DFT results

According to r2SCAN + harmonic transition-state theory, a Si dangling bond (backed by three Si) near the interface of Si2N2O on Si(001) (1.0 Å into the Si from interface 2, total charge +1, reaction: Si-H + H in a bond of the channel → bare Si + H2) (remark: one path at one site in one model; the H2 is bound to the site; the reactants have a lower arrangement; only H's modes are counted; no tunnelling; the same calculation in HSE06 missed its lab check) has a hydrogen-to-deuterium isotope effect on the forward reaction rate at 125 °C of 2.0 and a hydrogen-to-deuterium isotope effect on the forward reaction rate at 400 °C of 1.7.
According to HSE06 ΔSCF, an O atom (bonded to 2 Si at 1.63 Å with an angle of 127°; 2.7 Å from the defect's centre; 2.9 Å into the amorphous SiO2 from the interface) at a Si dangling bond (backed by three Si, a model of the Pb1 centre) with added OH (charge 0; 0.5 Å into the amorphous SiO2 from the interface) in a stack of Si(001)–SiO2 interface (remark: atoms' shifts narrowly missed their lab check; one small model of the interface) has an oxygen 1s binding energy minus its average over the interior of the amorphous SiO2 lacking the defect of 0.05 eV.
According to harmonic transition-state theory on r2SCAN+rVV10//rev-vdW-DF2, the reaction Al(CH3CH(CH2)CH3)3* → Al(CH3CH(CH2)CH3)2* + CH3CH(CH2)CH3* on Al/Ni-terminated NiAl(110) (remark: the same calculation in rev-vdW-DF2 missed its lab check on barriers) has a lg(k_fwd/s⁻¹) at 200 °C of 12.0, a lg(k_fwd/s⁻¹) at 300 °C of 12.1, a lg(k_fwd/s⁻¹) at 400 °C of 12.1, a log10(k_rev/s⁻¹) at 300 °C, per site at unit coverages of 7.5 and a log10 of the reactive sticking probability at 300 °C of 0.0.
At the ωB97X-D3(BJ) level, gaseous Al(CF3)3⁺ (doublet, in loosely held pieces, cation of: tris(trifluoromethyl)aluminium) shows a smallest Al–C separation of 2.138 Å.